crystal; symmetry; system; theory; remark; result
Rb4OBr2; I4/mmm; (100) surface, 8.1 Å film; HSE06; -; calculated Eg^dir 1.484 eV
Hf4AlC2Te; No. 187; neutral antisite Al on the Hf sublattice (AlHf) (site 1 of 2), pure-element reservoirs, 32-atom supercell; PBEsol; -; formation energy 2.47 eV
cesium tetrachloroaluminate; No. 62; (100) surface plane, film thickness 11.6 Å; PET-OMat-S (machine-learned potential); -; surface energy σ 0.06 J m⁻²
CrRu3; No. 194; -; PBEsol; -; "C33 621.0 GPa; C44 178.7 GPa; polycrystalline Poisson's ratio ν (Hill average) 0.266; longitudinal wave speed cL in a polycrystal 7.042 km/s; speed of sound (shear waves, polycrystal) 3.974 km/s; Debye temperature ΘD from the average sound velocity 561.7 K"
In8Al; No. 139; (100) surface plane, film thickness 15.2 Å; HSE06; doubtful: it includes the strain energy of another functional's geometry; surface energy σ 0.42 J m⁻²
Tl2ZnF4; No. 139; (001) surface plane, film thickness 20.7 Å; PBEsol; -; surface energy σ 0.09 J m⁻²
IrSn2; Fm-3m; Bi substituting for Sn, 1 in 16; PBEsol; -; substitutional energy 0.57 eV
La2Zr2O5Te2; No. 139; neutral antisite La on the Zr sublattice (LaZr), pure-element reservoirs, 33-atom supercell; r²SCAN; -; formation energy 0.68 eV
V2W7; No. 164; (10-10) surface plane, film thickness 15.2 Å; HSEsol; -; average DOS within approximately ±0.2 eV of the Fermi level 0.408 states/eV per atom
Y3Rh2; R-3; neutral N interstitial, 30-atom cell, from the pure elements; OFR2; doubtful: it includes the strain energy of another functional's geometry; formation energy -2.99 eV
TaNb4CN4; No. 107; (110) surface plane, film thickness 6.6 Å; SevenNet-l3i5 (machine-learned potential); -; surface energy σ 1.03 J m⁻²
TiTaRuCo; No. 47; -; r²SCAN; -; "lattice parameter a 3.072 Å; b lattice parameter 4.353 Å; lattice constant c 4.377 Å"
Rb2LiAs; No. 63; -; r²SCAN; doubtful; reciprocal of the direction-averaged inverse hole effective mass 3.012 m₀
Mn2NiAl3; No. 123; (101) surface plane, film thickness 8.0 Å; HSE06; -; calculated E_gap 0.00 eV
YPt2Zn; No. 123; -; OFR2; -; average DOS within approximately ±0.4 eV of the Fermi level 0.250 states/eV per atom
V9W; P21/m; (010) surface, 8.4 Å film; r²SCAN; -; average DOS within approximately ±0.2 eV of the Fermi level 1.364 states/eV per atom
SrMg2Au4Al; R-3m; neutral Al interstitial, 32-atom cell, from the pure elements; PET-OMat-S (machine-learned potential); -; formation energy 0.25 eV
ScGaAlN3; No. 36; neutral missing Sc atom (VSc), pure-element reservoirs, 24-atom supercell; PBEsol; -; formation energy 9.24 eV
RbKMnF6; No. 216; (110) surface plane, film thickness 8.8 Å; r²SCAN; -; surface energy σ 0.20 J m⁻²
NaNiSO4F; No. 15; neutral missing Na atom (VNa), 32 atoms per supercell; HSE06; not the ground state; "calculated max. energy gap near EF 3.885 eV; calculated energy of the lowest unoccupied state relative to the highest occupied state 0.346 eV; total spin moment per cell 7 Bohr magnetons; largest local spin magnetic moment μ_spin 1.744 Bohr magnetons"
VS2N3Cl2; No. 2; neutral missing N atom (Va_N) (next to 2 S), 32 atoms per supercell; SCAN+rVV10; -; "total spin moment per cell 0.999 Bohr magnetons; largest local spin magnetic moment μ_spin 0.930 Bohr magnetons"
Sc2Se; Pnma; -; r²SCAN; -; average DOS within approximately ±0.4 eV of the Fermi level 0.850 states/eV per atom
MgAu3Zn4; No. 12; (010) surface plane, film thickness 9.1 Å; HSE06; -; average DOS within approximately ±0.2 eV of the Fermi level 0.227 states/eV per atom
YHfP2; No. 166; (11-20) surface plane, film thickness 7.6 Å; r²SCAN; -; work function 3.65 eV
Nb12TaMo3; No. 38; -; r²SCAN; -; "average DOS within approximately ±0.4 eV of the Fermi level 1.140 states/eV per atom; mixing energy relative to Nb3Mo and Nb3Ta in the I4/mmm structure -0.899 meV/atom"
Mg2AgGaS4; No. 121; (100) surface plane, film thickness 8.5 Å; HSE06; -; calculated E_gap 2.57 eV
Hf3S2SeTe3; No. 146; two-dimensional crystal, 4-layer; rVV10; doubtful; work function 4.79 eV
Ti2TaGe; No. 123; (110) surface plane, film thickness 11.7 Å; HSE06; doubtful: it includes the strain energy of another functional's geometry; surface energy σ 2.00 J m⁻²
Pd8CuIn2; -; (100)-oriented slab, film thickness ~13 Å, plane indexed on the ordered lattice, Ga replacing the outermost In atoms; r²SCAN; -; average DOS within approximately ±0.2 eV of the Fermi level 0.522 states/eV per atom
neptunium; No. 129; (100) surface plane, film thickness 4.6 Å; MS-B86bl; -; work function 3.32 eV
D022 TaAl3; I4/mmm; Ti substituting for Al (site 1 of 2), 2.08% Ti; r2SCAN+SOC; -; average DOS within approximately ±0.4 eV of the Fermi level 0.198 states/eV per atom
Pt3PdS8; R-3m; -; HSE06+D3; -; calculated E_gap 1.11 eV